First-principles data

We ran r2SCAN+rVV10 on Na$_{2}$DyScSe$_{4}$ [R-3m] and found that its density is 4.96 g cm⁻³ and its energy above the lowest-energy combination of other phases is 10 meV atom⁻¹.
When Sr3CdCl8 [R-3m] is calculated with vdW-DF3-opt2, the density is 3.43 g cm⁻³ and the energy above the lowest-energy combination of other phases is 65 meV atom⁻¹.
When Ca$_{3}$Bi$_{6}$Te$_{2}$Cl$_{8}$ [R-3m] is calculated with r2SCAN+rVV10, the density is 5.33 g cm⁻³, the energy above the lowest-energy combination of other phases is 56 meV atom⁻¹ and the crystal binding energy relative to isolated atoms is 3.47 eV/atom.
When Na$_{2}$CrCl$_{4}$ [P2$_{1}$/c] is calculated with r2SCAN+U+rVV10, the density is 2.59 g cm⁻³ and the energy above the lowest-energy combination of other phases is 3 meV atom⁻¹.
When K$_{2}$SiAs$_{2}$ [Ibam] is calculated with DFT-PBE, the density is 2.79 g cm⁻³, the energy above the lowest-energy combination of other phases is -94 meV atom⁻¹ and the crystal binding energy relative to isolated atoms is 2.91 eV/atom.
When CdNiO$_{3}$ [P6$_{3}$/mmc] is calculated with r2SCAN+U, the density is 6.78 g cm⁻³ and the energy above the lowest-energy combination of other phases is 258 meV atom⁻¹.
We ran DFT-r2SCAN on Sc$_{2}$SnC MAX phase and found that its density is 5.02 g cm⁻³, its energy above the lowest-energy combination of other phases is -38 meV atom⁻¹, its crystal binding energy relative to isolated atoms is 5.52 eV/atom and its N(E$_{F}$) is 0.41 per eV per atom.
We ran DFT-PBE on Tl$_{3}$BS$_{3}$ [P2$_{1}$/m] and found that its density is 6.09 g cm⁻³, its energy above the lowest-energy combination of other phases is -9 meV atom⁻¹ and its crystal binding energy relative to isolated atoms is 3.49 eV/atom.
We ran r2SCAN+rVV10 on (H$_{3}$O)UO$_{2}$(PO$_{4}$) [P2$_{1}$/c] and found that its density is 4.18 g cm⁻³, its energy above the lowest-energy combination of other phases is -21 meV atom⁻¹ and its crystal binding energy relative to isolated atoms is 5.24 eV/atom.
When satterlyite (Fe$_{2}$(PO$_{4}$)(OH)) is calculated with r2SCAN+U, the density is 3.93 g cm⁻³ and the energy above the lowest-energy combination of other phases is -12 meV atom⁻¹.
When RhTe$_{6}$Br$_{3}$ [R-3c] is calculated with r2SCAN+rVV10, the density is 5.96 g cm⁻³, the energy above the lowest-energy combination of other phases is -48 meV atom⁻¹ and the crystal binding energy relative to isolated atoms is 2.88 eV/atom.
When LaMnRhSi$_{2}$ [I-4m2] is calculated with DFT-r2SCAN, the density is 6.59 g cm⁻³, the energy above the lowest-energy combination of other phases is -1 meV atom⁻¹, the crystal binding energy relative to isolated atoms is 5.27 eV/atom and the N(E$_{F}$) is 0.41 per eV per atom.
We ran r2SCAN+rVV10 on LiAgGa$_{2}$Te$_{4}$ [I-4] and found that its density is 5.34 g cm⁻³, its energy above the lowest-energy combination of other phases is 0 meV atom⁻¹ and its crystal binding energy relative to isolated atoms is 3.12 eV/atom.
When Mg(OH)2 (P-3m1) is measured, the cohesive energy is 2005.9 kJ/mol, or 4.1579 eV per atom (298.15 K, atomisation enthalpy at 298 K). When Mg(OH)2 (brucite, P-3m1) is measured, the density is 2.39 g/cm³ (from specific gravity). We ran r2SCAN+rVV10 on Mg(OH)$_{2}$ [Pmn2$_{1}$] and found that its density is 2.56 g cm⁻³, its energy above the lowest-energy combination of other phases is 54 meV atom⁻¹ and its crystal binding energy relative to isolated atoms is 4.29 eV/atom.
We ran DFT-r2SCAN on Sc$_{2}$Ru$_{5}$B$_{4}$ [Pbam] and found that its density is 8.36 g cm⁻³, its energy above the lowest-energy combination of other phases is -120 meV atom⁻¹, its crystal binding energy relative to isolated atoms is 6.53 eV/atom and its N(E$_{F}$) is 0.25 per eV per atom.
Measurements on SiO2 (P63/mmc) find a density of 2.192 g/cm³ (β-tridymite). Measurements on SiO2 (quartz, P3121) find a cohesive energy of 1851 kJ/mol, or 6.395 eV per atom (0 K). When high tridymite (SiO$_{2}$) is calculated with DFT-r2SCAN, the density is 1.97 g cm⁻³, the energy above the lowest-energy combination of other phases is 24 meV atom⁻¹ and the crystal binding energy relative to isolated atoms is 6.45 eV/atom.
In the lab, LiOH(H2O) (monoclinic, C2/m) shows a density of 1510 kg/m³ (298 K). When LiOH·H$_{2}$O [Cmc2$_{1}$] is calculated with optB86b-vdW, the density is 1.52 g cm⁻³ and the energy above the lowest-energy combination of other phases is 25 meV atom⁻¹.
Experimentally, Ca2SiO4 (Pnma) has a density of 2.97 g/cm³ (γ (olivine structure), 293 K). We ran DFT-r2SCAN on α′H-Ca$_{2}$SiO$_{4}$ [Pnma] and found that its density is 3.21 g cm⁻³, its energy above the lowest-energy combination of other phases is 35 meV atom⁻¹ and its crystal binding energy relative to isolated atoms is 6.18 eV/atom.
When KCo2Te2 [Cmmm] is calculated with r2SCAN+rVV10, the density is 5.57 g cm⁻³, the energy above the lowest-energy combination of other phases is 104 meV atom⁻¹ and the crystal binding energy relative to isolated atoms is 3.54 eV/atom.
When Ca$_{3}$Gd$_{2}$Nb$_{5}$N$_{10}$ [R-3m] is calculated with DFT-r2SCAN, the density is 7.03 g cm⁻³, the energy above the lowest-energy combination of other phases is 37 meV atom⁻¹, the crystal binding energy relative to isolated atoms is 6.13 eV/atom and the N(E$_{F}$) is 0.39 per eV per atom.
We ran DFT-PBE on Li$_{4}$EuTe$_{3}$ [R-3m] and found that its density is 4.46 g cm⁻³, its energy above the lowest-energy combination of other phases is 5 meV atom⁻¹ and its crystal binding energy relative to isolated atoms is 3.16 eV/atom.
We ran DFT-r2SCAN on CoPd$_{5}$P [P4/mmm] and found that its density is 10.09 g cm⁻³, its energy above the lowest-energy combination of other phases is 16 meV atom⁻¹, its crystal binding energy relative to isolated atoms is 4.39 eV/atom and its N(E$_{F}$) is 0.28 per eV per atom.
When MgCu2-type NpNi$_{2}$ is calculated with DFT-r2SCAN, the density is 13.18 g cm⁻³, the energy above the lowest-energy combination of other phases is -42 meV atom⁻¹, the crystal binding energy relative to isolated atoms is 4.86 eV/atom and the N(E$_{F}$) is 0.49 per eV per atom.
When Ti$_{2}$SnB$_{2}$ [P-6m2] is calculated with DFT-PBE, the density is 6.06 g cm⁻³, the energy above the lowest-energy combination of other phases is -5 meV atom⁻¹, the crystal binding energy relative to isolated atoms is 6.03 eV/atom and the N(E$_{F}$) is 0.31 per eV per atom.
We ran DFT-r2SCAN on Sr$_{2}$CuO$_{2}$(OH)$_{2}$ [C2/m] and found that its density is 4.08 g cm⁻³, its energy above the lowest-energy combination of other phases is 76 meV atom⁻¹, its crystal binding energy relative to isolated atoms is 4.50 eV/atom and its N(E$_{F}$) is 0.07 per eV per atom.
Experiment gives BiF5 (I4/m) a density of 5.55 g/cm³ (298 K). We ran r2SCAN+rVV10 on BiF$_{5}$ [P4/nbm] and found that its density is 7.75 g cm⁻³, its energy above the lowest-energy combination of other phases is 216 meV atom⁻¹, its crystal binding energy relative to isolated atoms is 2.93 eV/atom and its N(E$_{F}$) is 0.13 per eV per atom.
When Y$_{6}$Ni$_{3}$Zn [R-3] (spin polarization neglected) is calculated with r2SCAN+rVV10, the density is 5.52 g cm⁻³, the crystal binding energy relative to isolated atoms is 4.46 eV/atom and the N(E$_{F}$) is 0.931 per eV per atom.
As measured, NaAlO2 (R-3m) has a density of 3.61 g/cm³ (α-NaFeO2 type, high-pressure form, synthesised at 110 kbar and 900 C). When alpha-NaAlO$_{2}$ is calculated with DFT-r2SCAN, the density is 3.64 g cm⁻³ and the energy above the lowest-energy combination of other phases is 25 meV atom⁻¹.
As measured, NiCo2O4 (spinel, Fd-3m) has a density of 6.015 g/cm³ (X-ray density). We ran DFT-r2SCAN on NiCo2O4 [Imma] and found that its density is 6.04 g cm⁻³, its crystal binding energy relative to isolated atoms is 4.93 eV/atom and its N(E$_{F}$) is 0.37 per eV per atom.
We ran optB86b-vdW on Si$_{2}$H$_{3}$F$_{5}$ [R3m] and found that its density is 1.67 g cm⁻³ and its energy above the lowest-energy combination of other phases is 37 meV atom⁻¹.
When La$_{2}$Au$_{7}$Sb$_{3}$ [R32] is calculated with DFT-r2SCAN, the density is 12.06 g cm⁻³, the energy above the lowest-energy combination of other phases is 51 meV atom⁻¹, the crystal binding energy relative to isolated atoms is 3.84 eV/atom and the N(E$_{F}$) is 0.28 per eV per atom.
When CoCrTe [F-43m] is calculated with DFT-PBEsol, the density is 8.25 g cm⁻³ and the N(E$_{F}$) is 0.85 per eV per atom.